Computed values

The (11-20) surface of SnGe5 in P3m1 (8.4 Å film, hydrogen-capped) was studied in GGA-PBE, where its calculated direct gap E<sub>g</sub>,dir equals 0.850 eV.

Within PET-OMat-S (machine-learned potential), a neutral B vacancy (V<sub>B</sub>) in c-BP (supercell of 54 atoms, under boron-rich conditions) is found to have an E<sub>form</sub> of 3.7 eV.

A Ge substitutional on Ga (Ge<sub>Ga</sub>) in monoclinic GaAlS<sub>3</sub> in C2/m, monoclinic (Ge doping level: 25%) was studied in GGA-PBE, where its lattice constant a equals 15.63 Å, its cell length b equals 3.644 Å, its lattice parameter c equals 7.156 Å, its mean dopant-site bond length (CN = 4) equals 2.398 Å and its relative change in volume per atom equals 1.243 %.

a (010)-oriented monoclinic Mg<sub>2</sub>Be<sub>4</sub>P<sub>3</sub>N surface in Cm, monoclinic (t<sub>film</sub> = 7.0 Å) was studied in vdW-DF-cx, where its calculated direct gap E<sub>g</sub>,dir equals 1.629 eV.